Compound; Symmetry; Case; Functional; Remark; Dislocation binding energy of the defect with charge -1, positive if attractive [eV]; Dislocation binding energy of the defect with charge 0, positive if attractive [eV]
silicon carbide; F-43m; In substituting for Si at the Si-core Lomer edge dislocation, Burgers vector 1/2⟨110⟩, line along ⟨110⟩, glide plane (001), core structure: 5/7 ring, one defect per 12.3 Å of line; HSE06 on r²SCAN geometries; "the same calculation in r2SCAN missed its lab check in Si; the crystal between the cell's cores is strongly sheared"; 1.74; 2.03